formula & space group & system & functional & least direct gap by G0W0 from r2SCAN [eV] & excess of the least direct gap over the band gap by G0W0 from r2SCAN [eV] \\
\hline
Cd(HCO$_2$)(OH) & Pmn2$_1$ & start: r²SCAN & G₀W₀@r²SCAN & 5.90 & 0.00 \\
CsTaO$_2$(OH)$_2$ & P31m & - & G₀W₀@r²SCAN & 6.15 & 0.23 \\